First-principles data

α-cristobalite SiO2(101) with 4.9 single silanols per nm², surface O atom (bonded to H and Si, and to Ga of the adsorbate; donating an H bond to O; level with the adsorbate-free surface's top heavy atom) beside intact adsorbed Ga2Cl6, coverage 0.61 per nm² by r2SCAN ΔSCF on r2SCAN+rVV10 geometries (remark: its lab check passed, but had no case like this; partly dissociated, with a bond stretched by over 18%) -> core-level O 1s binding energy (from the vacuum level of the adsorbate-free surface, calibrated to one measured line) 540.01 eV, core-level O 1s binding-energy shift (relative to the substrate's own line) 2.04 eV, initial-state part of the O 1s shift (relative to the substrate's own line) 2.06 eV, final-state (screening) part of the O 1s shift (relative to the substrate's own line) -0.02 eV